Crystal; Functional; Remark; Result
hexagonal Hf5Al3N (0001) on hexagonal CdS (10-10); r2SCAN+rVV10; this method failed a lab check: work of separation; interface separation energy 2.47 J/m^2
SnSe2 on Mo0.5W0.5Te2; r2SCAN+rVV10; unreliable, as it has next to no gap; "interface binding energy 15.36 meV/Å²; vertical distance between the layers 3.656 Å; potential step due to the interface dipole 0.354 eV"
Pt (111)–Zr-terminated SrZrO3 (010) (orthorhombic perovskite type) interface; r2SCAN+rVV10; -; interface distance d_int 2.17 Å
Ir(111) on MgWO4(010) (wolframite structure); r2SCAN+rVV10 with HSE06 band edges; -; E_c − E_F at the interface 1.21 eV